Formula, Space group, Case, Theory, Result
zinc-blende ZnSe, F-43m, P on Zn's site, r2SCAN, nearest-neighbor P-Se distance (charge state +3) 2.27 Å; displacement of P from the lattice site in charge state +3 0.01 Å; nearest-neighbor P-Zn distance (charge state -1) 2.34 Å; displacement of P from the lattice site in charge state -1 0.89 Å
wurtzite cadmium selenide, "P63mc, hexagonal", P(Se) center, DD-RSH-CAM, nearest-neighbor P-Se distance (charge state +5) 2.30 Å; displacement of P from the lattice site in charge state +5 2.31 Å; nearest-neighbor P-Se distance (charge state +3) 2.31 Å; displacement of P from the lattice site in charge state +3 2.32 Å; nearest-neighbor P-Se distance (charge state +1) 2.34 Å; displacement of P from the lattice site in charge state +1 0.98 Å
α-arsenic selenide, -, P(i) center, HSE06, nearest-neighbor P-Se distance (charge state +3) 2.25 Å; nearest-neighbor P-Se distance (charge state +1) 2.25 Å; nearest-neighbor P-Se distance (charge state -1) 2.22 Å; nearest-neighbor P-Se distance (charge state -3) 2.31 Å